| compound | symmetry | case | method | result | lab value |
|---|---|---|---|---|---|
| ZnVSrF<sub>6</sub> | P312 | - | WC | cell volume per atom 14.5 Å³ per atom | - |
| YScCSe | P63mc | - | mBEEF | cell volume per atom 18.5 Å³ per atom | - |
| Zr3SSeTe4 | P3m1 | -2% biaxial strain in the (0001) plane | HSE06 | density of states within about 0.2 eV of the Fermi energy 0.137 states/eV per atom | - |
| Mg2CdZn2Se5 | R3m | - | PBEsol | bulk modulus B 54 GPa | - |
| ordered Cd<sub>0.75</sub>Hg<sub>0.25</sub>S<sub>0.5</sub>Te<sub>0.5</sub> | P3m1 | - | Stillinger-Weber (force field) | C44 23.14 GPa; VRH Poisson's ratio 0.290; longitudinal acoustic velocity (polycrystalline average) 3.612 km/s; polycrystalline shear wave velocity 1.963 km/s; θ<sub>D</sub>^el 212.1 K | - |
| ScNaAs<sub>2</sub>O<sub>7</sub> | C2 | - | HSE06 | computed E<sub>g</sub>^dir 5.900 eV | - |
| ordered Hf<sub>0.5</sub>Zr<sub>0.5</sub>SeTe | P-3m1 | biaxially strained by +0.5% in the (0001) plane | HSE06+D3(BJ) | density of states within about 0.2 eV of the Fermi energy 0.173 states/eV per atom; energy difference ΔE with respect to the unstrained lattice 0.623 meV/atom; average in-plane normal stress (+ tensile, − compressive) 0.568 GPa | - |
| AlNb | Fd-3m | - | r2SCAN | density of states within about 0.2 eV of the Fermi energy 0.691 states/eV per atom; average Fermi velocity 4.197 10⁵ m/s | - |
| ordered Ta<sub>0.75</sub>Nb<sub>0.25</sub>As | C2 | - | HSE06 | cell volume per atom 17.2 Å³ per atom | - |
| Tl<sub>2</sub>FBr | R-3m | - | SG4 | θ<sub>D</sub>^el 107.1 K | - |
| Sc2InN3 | Immm | at 10 GPa | HSE06 | computed energy band gap 2.23 eV | - |
| CaRbCsCl<sub>4</sub> | I4mm | biaxially strained by +1.2% in the (001) plane | AM05 | computed energy band gap 5.00 eV | - |
| GaIn<sub>2</sub>BP<sub>4</sub> | Pmm2 | - | HSE06 | computed energy band gap 1.19 eV | - |
| Mo<sub>9</sub>W<sub>2</sub>Nb | Immm | biaxially strained by -0.75% in the (010) plane | AM05 | density of states within about 0.4 eV of the Fermi energy 0.576 states/eV per atom | - |
| Al<sub>3</sub>In<sub>2</sub>IrSc<sub>3</sub> | P-62m | - | r2SCAN | cell volume per atom 19.5 Å³ per atom | - |
| cubic calcium fluosilicate (CaSiF6) | Fm-3m | - | r2SCAN+rVV10+SOC | ΔH<sub>f</sub> -3.79 eV atom⁻¹ | CaSiF6 (tetragonal): formation enthalpy -2824 kJ/mol (298.15 K) |